Calculated properties

Within r2SCAN, a neutral Mo-on-Ge antisite defect (site 3 of 3) in tetragonal Mo4Ge3Si5 [P4mm, #99] (calculated in a cell of 48 atoms) is found to have a near-Fermi-level density of states (DOS, window half-width ≈ 0.4 eV) of 0.223 states/eV per atom.

Within HISS, Be at a substitutional site in bcc Au (substituted fraction x = 1/32) is found to have a near-Fermi-level density of states (DOS, window half-width ≈ 0.4 eV) of 0.231 states/eV per atom.

Within mBEEF, Sr5Si2As [Fmmm] is found to have a near-Fermi-level density of states (DOS, window half-width ≈ 0.4 eV) of 0.288 states/eV per atom.

Within r2SCAN+SOC, a neutral C vacancy (next to 2 Hf and 4 Ti) in monoclinic hafnium titanium carbide (HfTi4C5) [C2/m, #12] (calculated in a cell of 30 atoms) is found to have a near-Fermi-level density of states (DOS, window half-width ≈ 0.4 eV) of 0.179 states/eV per atom.

A neutral Hf-on-Sc antisite defect in trigonal scandium hafnium nitride (ScHfN) [P3m1, #156] (calculated in a cell of 27 atoms) was studied in r2SCAN, where its near-Fermi-level density of states (DOS, window half-width ≈ 0.4 eV) equals 0.659 states/eV per atom.

A neutral Bi-on-Au antisite defect in rhombohedral Pd-Au-Bi compound PdAuBi6 [R-3, #148] (calculated in a cell of 32 atoms) was studied in WC, where its near-Fermi-level density of states (DOS, window half-width ≈ 0.4 eV) equals 0.524 states/eV per atom.

Within TM, Co26Pb [Fm-3m] is found to have a near-Fermi-level density of states (DOS, window half-width ≈ 0.4 eV) of 1.017 states/eV per atom, a spin polarization near the Fermi level of -67.91 % and a maximum atom-resolved spin moment of 1.787 Bohr magnetons.

Within r2SCAN+D3(BJ), a Na-on-Cu substitution in orthorhombic Cu2GeS3 [Imm2, #44] (doped with 10% sodium) is found to have a near-Fermi-level density of states (DOS, window half-width ≈ 0.4 eV) of 0.102 states/eV per atom.

A Ni-on-Au substitution in trigonal Y-Au-Al compound Y3Au2Al3 [P31m, #157] (substituted fraction x = 1/6) was studied in OFR2, where its near-Fermi-level density of states (DOS, window half-width ≈ 0.4 eV) equals 0.633 states/eV per atom.

Within HSE06, a neutral Ag-on-Mg antisite defect in tetragonal Mg-Sc-Ag-Zn compound Mg2Sc2Ag3Zn [P-4m2, #115] (calculated in a cell of 32 atoms) is found to have a near-Fermi-level density of states (DOS, window half-width ≈ 0.4 eV) of 0.486 states/eV per atom.

Within r2SCAN, a Pt-on-Cu substitution in orthorhombic Nb-Cu compound Nb4Cu3 [Cmmm, #65] (substituted fraction x = 1/12) is found to have a near-Fermi-level density of states (DOS, window half-width ≈ 0.4 eV) of 0.850 states/eV per atom.

A neutral O vacancy (next to 2 Cu) in Ba3RuCu2O9 [P-3m1] (30-atom cell) was studied in PBEsol, where its near-Fermi-level density of states (DOS, window half-width ≈ 0.4 eV) equals 0.495 states/eV per atom, its spin polarization near the Fermi level equals 33.27 %, its total magnetization of the cell equals 3.072 Bohr magnetons and its maximum atom-resolved spin moment equals 0.777 Bohr magnetons.

A Sc-on-Zr substitution (site 1 of 2) in tetragonal Hf-Zr-Co compound HfZr4Co5 [P4/mmm, #123] (substituted fraction x = 1/16) was studied in r2SCAN, where its near-Fermi-level density of states (DOS, window half-width ≈ 0.4 eV) equals 0.540 states/eV per atom and its spin polarization near the Fermi level equals 58.62 %.

tetragonal copper nickel antimonide (CuNi5Sb2) [I4/mmm, #139] was studied in LDA, where its near-Fermi-level density of states (DOS, window half-width ≈ 0.4 eV) equals 0.798 states/eV per atom.

Within OFR2, orthorhombic calcium palladium antimonide (CaPd2Sb) [Pnma, #62] is found to have a near-Fermi-level density of states (DOS, window half-width ≈ 0.4 eV) of 0.326 states/eV per atom.

Within r2SCAN+SOC, an Ag-on-Cu substitution in tetragonal copper oxide (CuO) [P42/mmc, #131] (substituted fraction x = 1/16) is found to have a near-Fermi-level density of states (DOS, window half-width ≈ 0.4 eV) of 0.538 states/eV per atom.

Within PBEsol, trigonal La-Ir-In-Sn compound La3IrIn3Sn2 [P31m, #157] is found to have a near-Fermi-level density of states (DOS, window half-width ≈ 0.4 eV) of 0.411 states/eV per atom.

Within HSE06, a vanadium-on-Cr substitution in tetragonal Cr-Ga compound Cr4Ga [I4/m, #87] (doped with 8.33% vanadium) (remark: doubtful: the average over energy may be far from the value at the Fermi level itself, and can even change the other way) is found to have a near-Fermi-level density of states (DOS, window half-width ≈ 0.4 eV) of 0.436 states/eV per atom.

monoclinic La4Bi2AsN2 [C2/m, #12] was studied in r2SCAN+SOC, where its near-Fermi-level density of states (DOS, window half-width ≈ 0.4 eV) equals 0.250 states/eV per atom.

Within HSE12s, hexagonal ruthenium boride (Ru7B3) [P63mc, #186] is found to have a near-Fermi-level density of states (DOS, window half-width ≈ 0.4 eV) of 0.627 states/eV per atom.

Within HSE06, W substituting for Hf (14-fold site) in Hf2NiCu3Al2 [P3m1] (1 in 8) is found to have a near-Fermi-level density of states (DOS, window half-width ≈ 0.4 eV) of 0.306 states/eV per atom.

Within r2SCAN, a neutral As vacancy (next to 6 Hf) in hexagonal strontium hafnium arsenide (SrHf3As4) [P63/mmc, #194] (calculated in a cell of 48 atoms) is found to have a near-Fermi-level density of states (DOS, window half-width ≈ 0.4 eV) of 0.317 states/eV per atom.

Within r2SCAN, Cu substituting for Co in TiMnCo4 [F-43m] (1 in 16) (remark: doubtful) is found to have a near-Fermi-level density of states (DOS, window half-width ≈ 0.4 eV) of 0.848 states/eV per atom, a spin polarization near the Fermi level of -47.16 %, a total magnetization of the cell of 35.76 Bohr magnetons and a maximum atom-resolved spin moment of 3.795 Bohr magnetons.

A Br-on-F substitution in a sheet of titanium fluoride (TiF) (substituted fraction x = 1/18) was studied in HISS, where its near-Fermi-level density of states (DOS, window half-width ≈ 0.4 eV) equals 0.236 states/eV per atom.